We ran HSE06 on Rb$_{2}$Pt$_{3}$Nb$_{2}$O$_{12}$ (C2/m) and found that its computed direct band gap is 3.52 eV.
We ran HSE06 on Au$_{2}$SiS$_{4}$ (P2/c) and found that its computed direct band gap is 1.59 eV.
We ran HSE06+D3 on CsLa2Br5 (I4/mcm) and found that its computed direct band gap is 0.78 eV, its crystal density is 5.34 g cm⁻³ and its formation energy ΔE$_{cp}$ relative to the most competing phases is 45 meV per atom.
When Ti$_{3}$PdPt$_{2}$Sn$_{3}$ (Imm2) is calculated with HSE06, the computed direct band gap is 1.21 eV.
We ran r2SCAN+rVV10 on Cs$_{2}$Ra$_{2}$SbBr$_{3}$ (R$\bar{3}$m) and found that its computed direct band gap is 1.29 eV.
We ran HSE06 on RbTaSe$_{3}$ (P6$_{3}$mc) and found that its computed direct band gap is 0.22 eV.
When LiTaSiO$_{5}$ (C2/c) is calculated with r2SCAN, the computed direct band gap is 4.34 eV.
When MgBeP$_{2}$O$_{7}$ (P1) is calculated with HSE06, the computed direct band gap is 7.50 eV, the crystal density is 2.46 g cm⁻³ and the formation energy ΔE$_{cp}$ relative to the most competing phases is 43 meV per atom.
We ran r2SCAN on Mg$_{5}$PbBi$_{2}$ (I$\bar{4}$m2) and found that its computed direct band gap is 0.44 eV.
We ran r2SCAN on beta-Li$_{3}$N and found that its computed direct band gap is 2.76 eV.
We ran r2SCAN on InAlTe3 (Cm) and found that its computed direct band gap is 0.91 eV.
When YNaI2Br2 (#10) is calculated with PBE, the computed direct band gap is 2.83 eV.
When orthorhombic Bi$_{2}$SiO$_{5}$ (Cmc2$_{1}$) is calculated with HSE06, the computed direct band gap is 4.02 eV.
We ran PBE on CrSeCl (Pnma) and found that its computed direct band gap is 1.22 eV.
We ran HSE06 on BiF$_{5}$ (I4/m) and found that its computed direct band gap is 4.47 eV.
We ran r2SCAN+U on double perovskite Sr$_{2}$CaUO$_{6}$ and found that its computed direct band gap is 2.77 eV.